formula & space group & case & method & remark & result \\
\hline
dhcp aluminum (0001) surface & P6_3/mmc, no. 194 & slab thickness = 16.4 Å & PW91 & - & D(E) averaged from about 0.2 eV below to about 0.2 eV above EF 0.475 states/eV per atom \\
Sr3Ca2O5 (strontium calcium oxide) & C2/m, no. 12 & (0 1 0) slab, slab thickness = 3.5 Å & LDA & - & ionization potential (IP) 3.73 eV \\
Sn2SSe3 & Pm, no. 6 & nanosheet, layer count 3 & HSE06 & - & calculated direct band gap 1.458 eV \\
CuAlTi2O6 (copper aluminum titanium oxide) & R3, no. 146 & neutral Al vacancy (V_Al), 40-atom simulation cell & PBEsol & - & avg. 1NN radial relaxation around the defect (+ outward, − inward) 0.192 Å; maximum host-atom displacement 0.242 Å \\
WMo3S8 & Pmm2 & Re substituting for Mo (site 3 of 3), 1 in 6 & PBE & doubtful: it includes the strain energy of another functional's geometry & substitution energy E_sub 1.80 eV \\
Rb3AgAu2C6N6 & P-1, no. 2 & - & PBE & - & mean atomic volume 27.4 Å3/atom \\
intermetallic LiRuIn2 (1 1 0) surface & Fm-3m, no. 225 & slab thickness = 11.4 Å & PBEsol & - & mean NN distance 2.737 Å; vertical distance between the film's topmost and bottommost nuclei 9.353 Å; min. internuclear distance 2.664 Å \\
CsKNO8I & I-4m2, no. 119 & - & PBEsol & doubtful: it includes the strain energy of another functional's geometry & ΔEf -0.52 eV/atom \\